Computed values

Within HSE06 hybrid DFT, RbKAuAs in P2<sub>1</sub>/m, #11 (biaxially strained by -0.75% in the (010) plane) is found to have a computed min. direct gap of 1.596 eV.
CsIrS2 in P-3m1 was studied in r²SCAN+SOC, where its computed min. direct gap equals 1.688 eV.
SrSF in C2/m, #12 was studied in SOGGA, where its computed min. direct gap equals 2.803 eV.
Ga<sub>2</sub>AlP<sub>3</sub> in I-4m2, #119 (biaxially strained by +2% in the (001) plane) was studied in DD-r²SCANH, where its computed min. direct gap equals 2.257 eV.
PdPbF6 in R-3 (-1% biaxial strain in the (0001) plane) was studied in optB88-vdW, where its computed min. direct gap equals 1.854 eV.
Within HSE12, Ag<sub>2</sub>TeBr<sub>6</sub> in R-3, #148 (lattice parameters set to Ag<sub>2</sub>TeCl<sub>6</sub> values) is found to have a computed min. direct gap of 2.940 eV.
Within r²SCAN+D3(BJ)-ATM, CaMg<sub>5</sub>P<sub>4</sub> in P-3m1, #164 is found to have a computed min. direct gap of 2.633 eV.
HfTiN<sub>2</sub>S in I4mm, #107 (biaxially strained by -0.5% in the (001) plane) was studied in DFT (PBEsol), where its computed min. direct gap equals 0.617 eV.